Simulation summary

Within r2SCAN+U+rVV10, RbScVBr6 (P-31c) is found to have a site moments (V) of 2.58 μB.
Mg4Se3S (R3m) was studied in r2SCAN+rVV10, where its bulk over shear modulus equals 2.96, its longitudinal sound speed equals 5.04 km/s, its transverse sound speed equals 2.43 km/s, its mean sound speed equals 2.74 km/s, its Debye temperature equals 278 K and its minimum lattice thermal conductivity equals 0.64 W/(m K).
Within r2SCAN+rVV10, CH7ClCuN2O6 (Pnma) is found to have a bulk over shear modulus of 2.09, a longitudinal sound speed of 3.91 km/s, a transverse sound speed of 2.11 km/s, a mean sound speed of 2.36 km/s, a Debye temperature of 331 K and a minimum lattice thermal conductivity of 1.0 W/(m K).
Within HSE06 hybrid DFT, KAcCoO4 (P21/m) is found to have a sizes of the largest moments within atomic spheres (Co) of 3.04 μB and a sizes of the largest moments within atomic spheres (O) of 0.43 μB.
MgBe2P2 (P-3m1) was studied in r2SCAN meta-GGA, where its gap slope with pressure equals -15.4 meV/GPa, its calculated gap slope with log volume equals 1.44 eV, its calculated least direct gap slope with log volume equals -0.27 eV and its hydrostatic bulk modulus equals 93.7 GPa.
BaFeF5 (C2/c) was studied in HSE06 hybrid DFT, where its calculated band gap equals 4.92 eV.
Tin-119 Mössbauer spectra of Sr2CaSn9 (P4/mmm) was studied in r2SCAN meta-GGA, where its mean isomer shift against CaSnO3 or SnO2 equals 2.60 mm/s.
LaNiCu (P-6m2) was studied in r2SCAN meta-GGA, where its permittivity at 633 nm (ε1) equals -3.3 and its permittivity at 633 nm (ε2) equals 22.
Cu4Au2Ga (Cmmm) was studied in r2SCAN meta-GGA, where its volume equals 14.3 Å³/atom.
Within HSE06 hybrid DFT, C20H25NO4 (P1) is found to have a calculated least direct gap of 3.88 eV and a calculated band gap with spin-orbit coupling of 3.82 eV.
TiCd (P4/nmm) was studied in r2SCAN meta-GGA, where its resistivity times mean free path along worst axis equals 20.6 ×10⁻¹⁶ Ω m².
Within r2SCAN meta-GGA, FeCoSi (P63/mmc) is found to have a nearest neighbours (Co–Si) of 2.28 Å and a nearest neighbours (Fe–Fe) of 2.47 Å.
Within r2SCAN meta-GGA, SrYS2 (P4/mmm) is found to have a mean Bader basin volume (Sr) of 17.1 Å³, a mean Bader basin volume (Y) of 16.9 Å³ and a mean Bader basin volume (S) of 30.6 Å³.
SrLaIn (Pnma) was studied in r2SCAN meta-GGA, where its volume equals 35.0 Å³/atom.
Nd2O2(O2) (C2/m) was studied in r2SCAN meta-GGA, where its electron mass (along b) equals 0.71 m_e, its electron mass (at 13° from a) equals 0.72 m_e and its electron mass (at 13° from the normal to the ab plane) equals 2.1 m_e.
TbPdZn (P-62m) was studied in r2SCAN meta-GGA, where its bulk modulus equals 97 GPa.
Within r2SCAN meta-GGA, CuP4 (P21/c) is found to have a mean Bader basin volume (Cu) of 12.3 Å³ and a mean Bader basin volume (P) of 17.9 Å³.
ZnCoTeO6 (P-31c) was studied in r2SCAN+U, where its mean Bader basin volume (Zn) equals 9.0 Å³, its mean Bader basin volume (Co) equals 6.6 Å³, its mean Bader basin volume (Te) equals 8.5 Å³ and its mean Bader basin volume (O) equals 11.7 Å³.
Within r2SCAN shifted to the HSE06 gap, La4Cu2ZnMoO12 (C2/m) is found to have an onset of direct absorption at 1 per μm of 3.42 eV, a calculated onset above band gap of 0.02 eV, an onset of direct absorption at 10 per μm of 3.49 eV, a direct absorption at 589 nm of 0.00 per μm and an efficiency of an ideal solar cell 0.5 μm thick by direct absorption of 1.5 %.
Within r2SCAN+U shifted to the HSE06 gap, CsBa2CoO4 (Cmcm) is found to have a refractive index at long wavelengths of 1.90, an electronic permittivity of 3.61, a refractive index at 589 nm of 1.96, a birefringence at long wavelengths of 0.103, a birefringence at 589 nm of 0.133 and a Abbe number of 17.
Within r2SCAN+rVV10, ordered ZrI0.5Br2.5 (Amm2) is found to have an energy above hull of 3 meV/atom, a cohesive energy of 4.11 eV/atom, a density of 4.55 g/cm³ and a formation energy with spin-orbit coupling of -1.498 eV/atom.
Na4(O2)3 (Cc) was studied in r2SCAN meta-GGA, where its mean Bader charge (Na) equals 0.89 e and its mean Bader charge (O) equals -0.59 e.
Within r2SCAN meta-GGA, Ba6PdPt2Ag (R3) is found to have a mean Bader charge (Ba) of 1.06 e, a mean Bader charge (Pd) of -1.58 e, a mean Bader charge (Pt) of -1.74 e and a mean Bader charge (Ag) of -1.31 e.
TiNbCr4 (F-43m) was studied in r2SCAN meta-GGA, where its electrons per atom (filled shells, Ti 3d) equals 2.7, its band centre from the Fermi level (filled shells, Ti 3d) equals -1.75 eV, its electrons per atom (filled shells, Nb 4d) equals 4.2, its band centre from the Fermi level (filled shells, Nb 4d) equals -2.20 eV, its electrons per atom (filled shells, Cr 3d) equals 5.2 and its band centre from the Fermi level (filled shells, Cr 3d) equals -2.02 eV.